Computed values

non-crystalline In-Ga oxide of metal composition In:Ga = 2:1, In atom (bonded to 6 O; 3.60 Å from the defect) at an O vacancy holding one H (charge -1; as H on metal; the missing O was bonded to 1 In and 2 Ga; nearest metals In at 1.7 Å, Ga at 1.9 Å, Ga at 2.4 Å, In at 3.2 Å and Ga at 3.4 Å) by r2SCAN meta-GGA (remark: such values missed their lab check, which had only other elements; a learned potential made the glass; it may ionize in a larger cell; metals trap two of the electrons, and in HSE06 such forms are almost never as stable as charge +1) -> quadrupole coupling C_Q of ¹¹⁵In 321 MHz, field-gradient asymmetry η 0.32
amorphous 3:2:1 indium-gallium-zinc oxide, In atom (neighbours O at 2.05, 2.11, 2.11, 2.13 and 2.28 Å; nearest metal Ga at 2.84 Å; 2.27 Å from the defect) at an O vacancy (charge +2; the missing O was bonded to 1 In, 2 Ga and 1 Zn; nearest metals In at 2.3 Å, Ga at 2.3 Å, Ga at 2.4 Å, Zn at 2.9 Å and Ga at 3.0 Å) by LAK on r2SCAN geometries (remark: such values missed their lab check, which had only other elements; a learned potential made the glass) -> quadrupole coupling C_Q of ¹¹⁵In 282 MHz, field-gradient asymmetry η 0.36
non-crystalline In-Zn oxide of metal composition In:Zn = 5:1, In atom (bonded to 6 O; 3.13 Å from the defect) at an O vacancy (charge +2; the missing O was bonded to 4 In; nearest metals In at 2.1 Å, In at 2.4 Å, In at 2.6 Å, In at 3.1 Å and In at 3.1 Å) by HSE06 on r2SCAN geometries (remark: such values missed their lab check, which had only other elements; a learned potential made the glass) -> quadrupole coupling C_Q of ¹¹⁵In 220 MHz
non-crystalline In-Ga oxide of metal composition In:Ga = 1:2, In atom (bonded to 5 O; 3.56 Å from the defect) at interstitial H (charge +1; as a hydroxyl; nearest metals Ga at 2.5 Å, Ga at 2.6 Å, Ga at 2.8 Å, Ga at 2.9 Å and In at 3.1 Å) by LAK on r2SCAN geometries (remark: such values missed their lab check, which had only other elements; a learned potential made the glass; includes a lasting rearrangement of the glass) -> quadrupole coupling C_Q of ¹¹⁵In 210 MHz
non-crystalline In-Zn oxide of metal composition In:Zn = 2:1, In atom (bonded to 5 O and 1 H; to 6 O without the defect; 2.05 Å from the defect) at an O vacancy holding one H (charge -1; as H on metal; the missing O was bonded to 4 In; nearest metals In at 2.0 Å, In at 2.2 Å, In at 2.3 Å, In at 2.6 Å and Zn at 3.5 Å) by HSE06 on r2SCAN geometries (remark: such values missed their lab check, which had only other elements; a learned potential made the glass; it may ionize in a larger cell; metals trap two of the electrons, and in HSE06 such forms are almost never as stable as charge +1) -> quadrupole coupling C_Q of ¹¹⁵In -110 MHz
non-crystalline In-Zn oxide of metal composition In:Zn = 1:2, In atom (bonded to 6 O at 2.08 to 2.59 Å), defect-free, melt-quenched sample 4 by r2SCAN with semicore states (remark: such values missed their lab check, which had only other elements; a learned potential made the glass) -> quadrupole coupling C_Q of ¹¹⁵In -317 MHz
amorphous In-Ga-Zn oxide (In:Ga:Zn = 4:1:1), In atom (bonded to 5 O; 3.74 Å from the defect) at interstitial H (charge -1; as H on metal; nearest metals Zn at 1.7 Å, In at 1.8 Å, Ga at 2.8 Å, In at 3.3 Å and In at 3.4 Å) by r2SCAN meta-GGA (remark: such values missed their lab check, which had only other elements; a learned potential made the glass; usually not the lowest form at this charge) -> quadrupole coupling C_Q of ¹¹⁵In 122 MHz, field-gradient asymmetry η 0.50
amorphous 2:3:1 indium-gallium-zinc oxide, In atom (bonded to 5 O; to 6 O without the defect; 2.78 Å from the defect) at an O vacancy holding one H (charge -1; as H on metal; the missing O was bonded to 1 In, 2 Ga and 1 Zn; nearest metals Ga at 1.6 Å, Ga at 1.8 Å, Zn at 2.5 Å, In at 2.8 Å and Ga at 3.3 Å) by HSE06 on r2SCAN geometries (remark: such values missed their lab check, which had only other elements; a learned potential made the glass; metals trap two of the electrons, and in HSE06 such forms are almost never as stable as charge +1; the sign means little, as η is near 1) -> quadrupole coupling C_Q of ¹¹⁵In 298 MHz
amorphous 10:1:1 indium-gallium-zinc oxide, In atom (bonded to 5 O; to 6 O without the defect; 2.81 Å from the defect) at an O vacancy holding two H (charge +2; as one H on metal and a hydroxyl; the missing O was bonded to 3 In and 1 Ga; nearest metals Ga at 1.8 Å, In at 2.2 Å, In at 2.5 Å, In at 2.8 Å and In at 3.6 Å) by HSE06 on r2SCAN geometries (remark: such values missed their lab check, which had only other elements; a learned potential made the glass; includes a lasting rearrangement of the glass) -> quadrupole coupling C_Q of ¹¹⁵In 278 MHz
amorphous In-Ga oxide (In:Ga = 3:1), In atom (bonded to 6 O; 3.81 Å from the defect) at an O vacancy holding one H (charge -1; as H on metal; the missing O was bonded to 3 In and 1 Ga; nearest metals Ga at 1.7 Å, In at 1.9 Å, In at 2.4 Å, In at 2.5 Å and In at 3.6 Å) by LAK on r2SCAN geometries (remark: such values missed their lab check, which had only other elements; a learned potential made the glass; it may ionize in a larger cell; metals trap two of the electrons, and in HSE06 such forms are almost never as stable as charge +1) -> quadrupole coupling C_Q of ¹¹⁵In -304 MHz
non-crystalline In-Zn oxide of metal composition In:Zn = 1:1, In atom (bonded to 6 O; 3.31 Å from the defect) at interstitial H (charge -1; as a hydroxyl; nearest metals Zn at 2.3 Å, Zn at 2.5 Å, In at 2.8 Å, Zn at 3.3 Å and In at 3.3 Å) by r2SCAN meta-GGA (remark: such values missed their lab check, which had only other elements; a learned potential made the glass; it may ionize in a larger cell; metals trap two of the electrons, and in HSE06 such forms are almost never as stable as charge +1) -> quadrupole coupling C_Q of ¹¹⁵In -84 MHz, field-gradient asymmetry η 0.58
a-InGaZnO4 (low density, 4.75 g/cc), In atom (bonded to 5 O; to 4 O without the defect; 2.73 Å from the defect) at interstitial H (charge +1; as a hydroxyl; nearest metals Ga at 2.4 Å, Zn at 2.6 Å, In at 2.7 Å, Ga at 3.2 Å and Zn at 3.3 Å) by LAK on r2SCAN geometries (remark: such values missed their lab check, which had only other elements; a learned potential made the glass; includes a lasting rearrangement of the glass) -> quadrupole coupling C_Q of ¹¹⁵In -312 MHz
amorphous In-Ga-Zn oxide (In:Ga:Zn = 2:1:1), In atom (bonded to 7 O at 2.07 to 2.44 Å), defect-free, quenched sample 8 by LAK on r2SCAN geometries (remark: such values missed their lab check, which had only other elements; a learned potential made the glass; the sign means little, as η is near 1) -> quadrupole coupling C_Q of ¹¹⁵In -253 MHz
amorphous 3:1:1 indium-gallium-zinc oxide, In atom (bonded to 6 O; 3.72 Å from the defect) at an O vacancy holding one H (charge +1; as H on metal; the missing O was bonded to 4 In; nearest metals In at 2.1 Å, In at 2.3 Å, In at 2.3 Å, In at 2.5 Å and In at 3.1 Å) by r2SCAN meta-GGA (remark: such values missed their lab check, which had only other elements; a learned potential made the glass) -> quadrupole coupling C_Q of ¹¹⁵In -133 MHz, field-gradient asymmetry η 0.62
non-crystalline In-Ga oxide of metal composition In:Ga = 1:1, In atom (neighbours O at 2.06, 2.10 and 2.10 Å; H at 1.68 Å; nearest metal Ga at 3.39 Å; 1.68 Å from the defect) at interstitial H (charge -1; as H on metal; nearest metals In at 1.7 Å, Ga at 2.7 Å, In at 2.8 Å, Ga at 2.8 Å and Ga at 3.4 Å) by LAK on r2SCAN geometries (remark: such values missed their lab check, which had only other elements; a learned potential made the glass; usually not the lowest form at this charge) -> quadrupole coupling C_Q of ¹¹⁵In -439 MHz, field-gradient asymmetry η 0.18
amorphous 2:1:2 indium-gallium-zinc oxide, In atom (bonded to 6 O at 2.04 to 2.24 Å), defect-free, melt-quenched sample 6 by r2SCAN with semicore states (remark: such values missed their lab check, which had only other elements; a learned potential made the glass) -> quadrupole coupling C_Q of ¹¹⁵In -221 MHz